formula & system & functional & remark & core-level Ir 4f7/2 binding energy (from the Fermi level, calibrated to one measured line) [eV] & core-level Ir 4f7/2 binding-energy shift (relative to the substrate's own line) [eV] & initial-state part of the Ir 4f7/2 shift (relative to the substrate's own line) [eV] & final-state (screening) part of the Ir 4f7/2 shift (relative to the substrate's own line) [eV] \\
\hline
adsorbate-free Ir (111) facet & surface Ir atom (bonded to 9 Ir, and to Nb of the adsorbate; level with the adsorbate-free surface's top heavy atom) beside intact adsorbed NbCl5, coverage 0.98 per nm² & r2SCAN ΔSCF on r2SCAN+rVV10 geometries & its lab check passed, but had no case like this & 60.52 & -0.28 & -0.48 & 0.20 \\